Computed values

HfSnO4 [I41/amd], (101) surface, 9.7 Å film / vdW-DF-cx / ionisation energy: 6.48 eV
TeO2 [P43212], (001) surface, 5.6 Å film / HSE06@PBE / ionisation energy: 6.63 eV
B3 aluminum arsenide, (1 1 0) surface plane, 10.0 Å thick film / PBE / ionisation energy: 5.22 eV [experiment: AlAs (F-43m): ionisation energy = 6 eV]
ordered Hg₀.₅Zn₀.₅Se₀.₅Te₀.₅ [P3m1, #156], (11-20) surface plane, 6.5 Å thick film / HSE06+D3(BJ) / ionisation energy: 6.04 eV